L10 PdHg, (001) in-plane biaxial strain of +4.5%, no out-of-plane cell relaxation by WC -> computed energy gap 0.00 eV
Sr3TiO5 (I4/mcm) by DFT-r2SCAN -> computed energy gap 3.46 eV
In6PAs3Sb2 (Pmm2) by PBEsol+D3 -> computed energy gap 0.00 eV
Na2Nb2O3Se3 (R3) by r²SCAN+D3(BJ) -> computed energy gap 0.83 eV
Ga4TeSe2S (P3m1), -1.5% isotropic strain within the (0001) plane by DFT-r2SCAN -> computed energy gap 0.91 eV
GeSi5N8 (Pm), +1% isotropic strain within the (001) plane by DFT (LDA) -> computed energy gap 3.77 eV
CaF2 (P42/mnm), +1.2% biaxial strain in the (001) plane by HSE06@PBE -> computed energy gap 8.91 eV; vs experiment: unstrained CaF2 (Fm-3m): band gap = 12.6 eV
InGa2As3 (I-4m2) by HSE03 -> computed energy gap 0.76 eV
rock-salt zirconium monoxide (Fm-3m) by DFT (LDA) -> computed energy gap 0.00 eV
SrPd2BiP (I4mm) by MS2 -> computed energy gap 0.00 eV
Ba2ZrHfO6 (P4/mmm) by HSE06@PBE -> computed energy gap 5.17 eV
hexagonal Gd2O3 (P-3m1) by B3LYP -> computed energy gap 5.91 eV; vs experiment: Gd2O3 (Ia-3): band gap = 5.2 eV